compound	case	theory	remark	¹⁷O quadrupole coupling constant (C_Q) [MHz]
amorphous InGaZnO_x (In/Ga/Zn molar ratio 5/1/6)	O atom (bonded to 2 In and 2 Zn at 2.02 to 2.22 Å), melt-quench model no. 5, without defects	r2SCAN with semicore states	such values missed their lab check; a learned potential made the glass	-1.94